Calculated properties

TiPd5Si [P4/mmm] / r²SCAN+rVV10 / mass per unit volume 9.76 g/cc / energy above the lowest-energy combination of other phases -17 meV/atom / atomization energy per atom 5.26 eV atom⁻¹ / density of states at the Fermi energy 0.26 per eV per atom
Ta2Cr3Si [P63/mmc] / optB88-vdW / E_form -0.32 eV atom⁻¹
MnTaO4 [#13] / r²SCAN+U / mass per unit volume 7.60 g/cc / energy above the lowest-energy combination of other phases 5 meV/atom
Ga4Sb3As [P-43m] / HSE / theoretical Eg (direct) 0.71 eV / theoretical Eg (with SOC) 0.25 eV; vs experiment: GaAs0.25Sb0.75 (alloy, F-43m): band gap = 0.68 eV (polycrystal, 300 K, optical)
HfTeO5 [#14] / r²SCAN / E_form -2.15 eV atom⁻¹
Ta5Nb3 [P4/mmm], (104) surface / r²SCAN / specific surface energy 2.43 J/m²
YInS3 [#11] / the study of doping limits (r²SCAN, against HSE06's band edges) / depth of the n-type pinning level below the bottom of the conduction band 0.12 eV / lowest Fermi level attainable by p-type doping, referenced to the VBM 1.14 eV
Ti2WGa [#123] / r²SCAN / magnetic moment 0.00 μB per atom
ordered Mg1.5Zn0.5Au3 (001) [#11] / r²SCAN / specific surface energy 0.96 J/m²
Bi4As2Se3 [#164] / r²SCAN+rVV10 / modulus of rigidity (G) 20 GPa / E 52 GPa
BaAg2SnS4 [#23], neutral missing S atom (V_S), at the S-rich extreme / r²SCAN / E_f 1.67 eV
Y2IrGe [#38] / r²SCAN / mass per unit volume 8.26 g/cc / energy above the lowest-energy combination of other phases 24 meV/atom / atomization energy per atom 5.75 eV atom⁻¹ / density of states at the Fermi energy 0.54 per eV per atom